First-principles data

| formula | symmetry | method | remark | result |
|---|---|---|---|---|
| trigonal LiAgBr<sub>2</sub> | P3m1 | r2SCAN+rVV10 | - | average electron effective mass 0.33 m_e |
| hexagonal HoHS | P-6m2 | HSE | 4f levels left out | calculated E<sub>gap</sub> 2.42 eV |